Simulation summary

PET-MAD-S 1.6 (machine-learned potential) predicts that beta-Li3PO4 (+1.5% biaxial strain in the (100) plane) has a strain energy per atom of 1.925 meV/atom and a mean in-plane stress σ_∥ (positive = tensile) of 2.114 GPa.
r2SCAN predicts that Hf3Ti2Ga3 (P63/mcm) (+2.4% biaxial strain in the (0001) plane) has a strain energy per atom of 19.17 meV/atom and a mean in-plane stress σ_∥ (positive = tensile) of 7.005 GPa.
PET-MAD-S 1.6 (machine-learned potential) gives an isolated sheet of TaS2 (-1.5% biaxial strain in its plane) a strain energy per atom of 5.665 meV/atom and an avg. in-plane σ_2D (tension > 0) of -1.937 N/m.
PET-MAD-S 1.6 (machine-learned potential) gives w-AlN (+3% uniaxial strain along [11-20], other dimensions held) a strain energy per atom of 10.73 meV/atom and an applied uniaxial stress (σ > 0 for tension) of 10.62 GPa.